We ran HSE06 on r2SCAN geometries on a Zn atom (neighbours O at 1.85, 1.95 and 2.01 Å; nearest metal In at 2.99 Å; 2.25 Å from the defect) at an O vacancy holding one H (charge 0; as H on metal; the missing O was bonded to 1 In, 1 Ga and 1 Zn; nearest metals In at 1.7 Å, Zn at 2.2 Å, Zn at 3.2 Å, In at 3.4 Å and Ga at 3.4 Å) in amorphous InGaZnO4 of low density (4.75 g/cm³) (remark: not checked against measurements; a learned potential made the glass; the isotropic part lacks core polarization; this form is never the stable one in HSE06) and found that its ⁶⁷Zn Fermi contact coupling constant is 9.4 MHz, its smallest-magnitude ⁶⁷Zn A-tensor principal component is 7.7 MHz, its intermediate-magnitude ⁶⁷Zn A-tensor principal component is 8.6 MHz and its principal ⁶⁷Zn hyperfine coupling constant of largest magnitude is 11.8 MHz.